Calculated properties

Q: What does DFT-PBE give for Sb substituting for Sn in SnSi2Ge3 (I-4m2) (1 in 5)?
A: The lattice constant a is 4.113 Å, the lattice constant c is 17.49 Å, the mean distance from the doped site to its 4 nearest neighbours is 2.674 Å and the change in volume per atom is 0.943 %.

Task: estimate the DFT (LDA) result for Ta2O5 (Cmmm) (remark: doubtful: it includes the strain energy of another functional's geometry).
Answer: formation energy -3.17 eV per atom
Experimentally, Ta2O5 (phase not stated) has a formation enthalpy of -2100 kJ/mol (298 K).

Task: estimate the DFT-r2SCAN result for the (111) surface of TaRu3 (Pm-3m) (8.9 Å film).
Answer: density of states within about 0.2 eV of the Fermi level 0.976 states/eV per atom

Task: estimate the DFT-PBEsol result for CuIr (P-6m2).
Answer: volume 13.0 Å³ per atom

Q: What does PBE+D3(BJ) give for Zr3TiSe8 (Pmm2)?
A: The calculated smallest direct gap is 0.472 eV.

Q: What does PET-OMat-S (machine-learned potential) give for PbSiGe2 (R3m)?
A: The volume is 27.3 Å³ per atom.

Task: estimate the MACE-MPA-0 (machine-learned potential) result for MoZrN2 (P-6m2) (remark: doubtful: it relaxed to a cell whose proportions differ from the given one's by over 8%).
Answer: volume 11.2 Å³ per atom

Task: estimate the DFT-r2SCAN result for the (100) facet of permingeatite (Cu3SbSe4) (film thickness 11.5 Å).
Answer: work function 5.14 eV

Task: estimate the DFT-r2SCAN result for HfB2 (Cmmm).
Answer: density of states within about 0.4 eV of the Fermi level 0.089 states/eV per atom

Q: What does DFT-PBE give for Fe3Co (R-3m)?
A: The density of states within about 0.4 eV of the Fermi level is 0.876 states/eV per atom, the spin polarisation near the Fermi level is -0.93 % and the largest spin moment on one atom is 2.327 μB.

Task: estimate the DFT-PBE result for a BAlP2(11-20) slab (R3m) (film thickness 3.5 Å).
Answer: ionization energy 5.71 eV

Q: What does MACE-MPA-0 (machine-learned potential) give for AlGa2In2P5 (R3m)?
A: The formation energy is -0.36 eV per atom.